Simulation summary

r²SCAN+rVV10 gives AcAg2NaCl6 (R3) a hole mass (in the ab plane) of 1.9 m_e and a hole mass (along c) of 1.2 m_e.
r²SCAN gives Zn4Be3Si3O12S (P-43n) a field gradient's asymmetry (Si) of 0.00, a field gradient Vzz (O) of -6.13 ×10²¹ V/m², a field gradient's asymmetry (O) of 0.59, a quadrupole coupling size (O) of 3.80 MHz, a highest NQR line (O) of 1.07 MHz and a field gradient Vzz (S) of 0.00 ×10²¹ V/m².
r²SCAN predicts that Au3PdLa4 (Pmm2) has a field gradient Vzz (Pd) of 5.18 ×10²¹ V/m², a field gradient's asymmetry (Pd) of 0.50, a quadrupole coupling size (Pd) of 82.7 MHz and a highest NQR line (Pd) of 23.8 MHz.
r²SCAN gives CrPt9Sn2 (P4/mmm) a net moment of 0.3 μB per atom.
r²SCAN+rVV10 gives Ac4SiS3 (I4/mmm) a reflectance (450 nm) of 19 %, a reflectance (550 nm) of 25 %, a reflectance (633 nm) of 30 % and a reflectance (650 nm) of 31 %.
r²SCAN predicts that Sn3PdLa (Cmmm) has a nearest neighbours (Pd–Sn) of 2.59 Å and a nearest neighbours (La–Sn) of 3.46 Å.
r²SCAN+U predicts that VZr9O20 (P1) has an elastic constant (C45) of -10.2 GPa, an elastic constant (C46) of -0.5 GPa and an elastic constant (C56) of -12.6 GPa.
r²SCAN+U shifted to the HSE06 gap gives CaCr2(P2O7)2 (P1) a refractive index at long wavelengths of 1.71, an electronic permittivity of 2.94, a refractive index at 589 nm of 1.73, a birefringence at long wavelengths of 0.029, a birefringence at 589 nm of 0.032 and a Abbe number of 48.
r²SCAN+SOC predicts that V2InNa3O8 (C2/m) has a valence spin splitting of 0.00 meV, a valence spin splitting coefficient α of 0.00 eV Å, a conduction spin splitting of 0.00 meV and a conduction spin splitting coefficient α of 0.00 eV Å.
r²SCAN gives Ga8Pt3Ba3 (Immm) a resistivity times mean free path along worst axis of 39.0 ×10⁻¹⁶ Ω m².
r²SCAN+rVV10 gives AgClF2 (P-1) a mean electron mass of 3.90 electron masses.
r²SCAN+rVV10 shifted to the HSE06 gap predicts that InBiRb2Te4 (I-42m) has a calculated onset above band gap of 0.71 eV, an onset of direct absorption at 10 per μm of 1.87 eV, a direct absorption at 589 nm of 24 per μm and an efficiency of an ideal solar cell 0.5 μm thick by direct absorption of 14.1 %.
r²SCAN predicts that PdRh3Y4 (P4/mmm) has a plasma frequency of 4.63 eV, a rms Fermi velocity of 5.72 ×10⁵ m/s, a resistivity times mean free path of 14.8 ×10⁻¹⁶ Ω m², a lowest plasma frequency of 4.53 eV, a highest plasma frequency of 4.83 eV and a resistivity times mean free path along best axis of 13.3 ×10⁻¹⁶ Ω m².
r²SCAN+SOC predicts that NbTl3Br2F6 (P-3m1) has a valence spin splitting of 0.00 meV, a valence spin splitting coefficient α of 0.00 eV Å, a conduction spin splitting of 0.00 meV and a conduction spin splitting coefficient α of 0.00 eV Å.
r²SCAN+SOC gives Na4MnN3 (C2/c) a r2SCAN gap with the coupling of 1.71 eV.
r²SCAN predicts that Sn4HfSc (Amm2) has a states at the Fermi level of 0.33 per eV per atom.
r²SCAN predicts that Hf2Se3 (P21/m) has a reflectance (450 nm) of 28 %, a reflectance (550 nm) of 21 %, a reflectance (633 nm) of 26 % and a reflectance (650 nm) of 31 %.
r²SCAN+rVV10 predicts that AgRb2AsCl6 (Fm-3m) has a nearest neighbours (As–Cl) of 2.49 Å, a nearest neighbours (Ag–Cl) of 2.63 Å and a nearest neighbours (Rb–Cl) of 3.62 Å.
r²SCAN predicts that YSc3Pd2 (Pmc21) has a states at the Fermi level of 1.05 per eV per atom.
r²SCAN predicts that Sc6Si2PSe3 (C2/m) has an interband ε2 (3 eV) of 9.6 and an interband ε2 (5 eV) of 8.1.
r²SCAN+U+rVV10 predicts that MnPb2CsBr8 (P-1) has a nearest neighbours (Mn–Br) of 2.55 Å, a nearest neighbours (Pb–Br) of 2.90 Å and a nearest neighbours (Cs–Br) of 3.65 Å.
r²SCAN gives ZrK4O4 (P-1) a distance to the next valence band of 0.00 eV.
r²SCAN+rVV10 gives C8H7BrO (Cc) a hole mass (at 13° from [10−1]) of 20 m_e and a hole mass (at 30° from the normal to the ab plane) of 33 m_e.
r²SCAN predicts that ordered CaAs0.5P0.5 (P3m1) has a r2SCAN gap without the coupling of 0.19 eV.
r²SCAN gives Pt2La3Si2N3 (I4/mmm) a colour CIELAB (L*) of 61, a colour CIELAB (a*) of -3, a colour CIELAB (b*) of 1 and a colour CIELAB (C*) of 3.
r²SCAN gives Ag2AuGa (Pnma) an interband ε2 (3 eV) of 7.3 and an interband ε2 (5 eV) of 4.2.
r²SCAN predicts that Ca2FeAlAsO3 (P4/nmm) has a log moment slope with log volume of 0.82 and a hydrostatic bulk modulus of 108 GPa.
r²SCAN gives Ta6NbPt (Amm2) a mean Bader basin volume (Ta) of 16.9 Å³, a mean Bader basin volume (Nb) of 15.6 Å³ and a mean Bader basin volume (Pt) of 22.7 Å³.
r²SCAN shifted to the HSE06 gap+SOC predicts that UPbCa2S6 (R3) has a refractive index at long wavelengths of 2.73, an electronic permittivity of 7.44, a refractive index at 589 nm of 3.25, a birefringence at long wavelengths of 0.031, a birefringence at 589 nm of 0.047 and an onset of direct absorption at 1 per μm of 1.45 eV.
r²SCAN predicts that Zn6AgRh (Pmm2) has an electrons per atom (filled shells, Rh 4d) of 8.9, a band centre from the Fermi level (filled shells, Rh 4d) of -2.42 eV, an electrons per atom (filled shells, Ag 4d) of 9.8, a band centre from the Fermi level (filled shells, Ag 4d) of -5.75 eV, an electrons per atom (filled shells, Zn 3d) of 10 and a band centre from the Fermi level (filled shells, Zn 3d) of -7.76 eV.
r²SCAN shifted to the HSE06 gap gives Na2Se3 (Pnma) a calculated onset above band gap of 1.14 eV, an onset of direct absorption at 10 per μm of 2.61 eV, a direct absorption at 589 nm of 0.40 per μm and an efficiency of an ideal solar cell 0.5 μm thick by direct absorption of 10.9 %.
r²SCAN predicts that NbTa2TiC4 (P2/m) has a unscreened plasma energy of free electrons of 6.68 eV, a least unscreened plasma energy over polarisations of 6.44 eV, a lowest plasmon of 23.13 eV, a plasmonic quality −ε1/ε2 at 633 nm of 0.22, a sunlight absorbed by an opaque piece of 41 % and a daylight through a 10 nm film of 47 %.